[r²SCAN with HSE06 band edges] orthorhombic Na2RbBO3 (Pmmn, #59), beryllium at the boron position (Be_B), optimal growth conditions for forming the defect (remark: further charges may be stable): formation energy with Fermi level in mid gap = -0.25 eV